First-principles data

Compound, Symmetry, System, Method, Remark, Result
InGaZnO₄ (amorphous), -, "O atom (bonded to 2 In, 1 Ga and 1 Zn; 2.96 Å from the defect) at an O vacancy (charge +2; the missing O was bonded to 3 In; nearest metals In at 2.1 Å, In at 2.2 Å, In at 2.2 Å, Zn at 3.0 Å and In at 3.2 Å)", LAK on r²SCAN geometries, such values missed their lab check; a learned potential made the glass, ¹⁷O QCC (C_Q) 2.07 MHz
α-quartz SiO₂, P3₂21, "complex of Ga at the Si position and B at the Si position, charge -1, spin 1/2, about C1 symmetry, nucleus: B with 4 O at 1.43 to 1.53 Å, part of the defect, 1.53 Å from the atom with the most spin", r²SCAN on HSE06 geometries, -, ¹¹B quadrupolar coupling constant CQ 0.89 MHz; net unpaired spin inside the atomic Voronoi polyhedron -0.016 electrons
BBr3 adsorbed on Mo(111), -, -, r²SCAN+rVV10//rev-vdW-DF2, "the same calculation in rev-vdW-DF2 missed its lab check; some starts fell apart, so it may be short-lived", "adsorption energy ΔE_ads (exothermic negative) -3.39 eV; ΔE_form with HBr, BH₃ and H₂ gases as the energy reference -5.48 eV"